* germanium-III: PBEsol B0 60 GPa [observed: bulk modulus = 76 GPa (Ge-III, st12, pressure derivative fixed at 5, compression)]
* Sc3Y2N5 (Immm, No. 71): PET-MAD-S 1.6 (machine-learned potential) B0 167 GPa
* Al3SbAs2 (P3m1): SevenNet-0 (machine-learned potential) B0 59 GPa
* zinc-blende indium phosphide: r²SCAN B0 67 GPa [observed: bulk modulus = 71 GPa (cubic)]
* zinc-blende gallium antimonide: r²SCAN B0 52 GPa [observed: bulk modulus = 56.3 GPa (zincblende)]
* CaZrNi10 (P6/mmm): PET-OMat-S (machine-learned potential) B0 154 GPa
* Be2MgAs2 (P-3m1, No. 164), lattice fixed to that of MgBe2P2: PBEsol+D3 (remark: doubtful) B0 129 GPa
* Se (Pbam): PBE+D3(BJ) B0 56 GPa [observed: Se (hexagonal, P3121): bulk modulus = 9.27 GPa (piston displacement)]
* Ag2Ni (Immm, No. 71): EAM (force field) B0 119 GPa
* GaScAlN3 (P3m1, No. 156): PET-OMat-S (machine-learned potential) B0 214 GPa
* cubic aluminum phosphide: LDA B0 89 GPa [observed: bulk modulus = 95 GPa]
* SbSe3 (P4/mmm, No. 123): PBE B0 55 GPa